DFT (r2SCAN) gives substitutional P on the Si site (PSi) in zircon-type HfSiO$_{4}$ (net charge -1 e) a mean Bader charge on 2 O atoms at 3.2 Å from the defect centre of -1.46 e, a Hf Bader charge (one atom, 3.4 Å from the defect center) of 2.71 e, an O Bader charge (one atom, 3.4 Å from the defect center) of -1.48 e, a mean Bader charge on 3 O atoms at 3.5 Å from the defect centre of -1.48 e, a Hf Bader charge (one atom, 4.1 Å from the defect center) of 2.68 e and an O Bader charge (one atom, 4.5 Å from the defect center) of -1.45 e. DFT (r2SCAN) gives the Hf–vacancy complex (HfSi–VO) in low quartz (SiO$_{2}$) (net charge +2 e) an O Bader charge (one atom, 3.1 Å from the defect center) of -1.61 e, a Si Bader charge (one atom, 3.5 Å from the defect center) of 3.24 e, a Si Bader charge (one atom, 3.9 Å from the defect center) of 3.21 e, a Si Bader charge (one atom, 4.3 Å from the defect center) of 3.23 e, an O Bader charge (one atom, 4.5 Å from the defect center) of -1.61 e and a Si Bader charge (one atom, 4.6 Å from the defect center) of 3.21 e. DFT (r2SCAN) predicts that Ca on Hf's site next to Si on Hf's site in monoclinic HfO2 (P21/c) (charge -2) has an O Bader charge (one atom, 4.2 Å from the defect center) of -1.31 e and a Hf Bader charge (one atom, 4.5 Å from the defect center) of 2.64 e. DFT (r2SCAN) gives the Sc–Sc complex (ScZr–ScZr) in monoclinic ZrO$_{2}$ (P2$_{1}$/c, No. 14) (net charge 0 e) an O Bader charge (one atom, 4.0 Å from the defect center) of -1.35 e, an O Bader charge (one atom, 4.1 Å from the defect center) of -1.36 e, an O Bader charge (one atom, 4.6 Å from the defect center) of -1.31 e, an O Bader charge (one atom, 4.9 Å from the defect center) of -1.34 e and a Zr Bader charge (one atom, 5.4 Å from the defect center) of 2.66 e. r2SCAN on r2SCAN+rVV10 geometries predicts that an O atom (in C5MoO5; bonded to C; one of 3 alike) of the adsorbed product of the step Mo(CO)6 → Mo(CO)5* + CO* on clean Co(0001) surface (surface coverage 1.19 nm⁻²) (remark: the product may have lower forms) has a Bader charge on O in the ground state of -1.13 e, a final-state partial charge on O from Bader analysis, including the charge of the core hole of -0.72 e, a Bader electrons gained by the adsorbate upon core-hole creation (overestimates the charge transfer) of 0.90 and a range of initial-state O 1s core-level shifts among like atoms (max − min) of 0.37 eV. r2SCAN on r2SCAN+rVV10 geometries gives a surface O atom (bonded to 2 H and Zn; donating an H bond to F, donating an H bond to O; 0.6 Å above the adsorbate-free surface's top heavy atom) beside reacted ClF3 (split into ClF2 (on O and Zn) and F (on Zn)) on hydroxylated (0001) surface of wurtzite ZnO with 5.6 bridging OH groups per nm² (surface coverage 0.92 nm⁻²) (remark: the slab has an unscreened polarization field; other products may be lower) a Bader charge on O in the ground state of -1.36 e and a final-state partial charge on O from Bader analysis, including the charge of the core hole of -0.85 e. r2SCAN on r2SCAN+rVV10 geometries predicts that a surface O atom (bonded to 3 Al; accepting an H bond from O; 2.9 Å below the adsorbate-free surface's top heavy atom) beside intact adsorbed octafluorocyclobutane on non-crystalline Al$_{2}$O$_{3}$ carrying 7.2 OH per nm² of surface (surface coverage 0.90 nm⁻²) (remark: one small patch, and a learned potential made the glass; the surface is metastable, as it has a lower form; a bond of the surface opens) has a Bader charge on O in the ground state of -1.63 e and a final-state partial charge on O from Bader analysis, including the charge of the core hole of -0.94 e.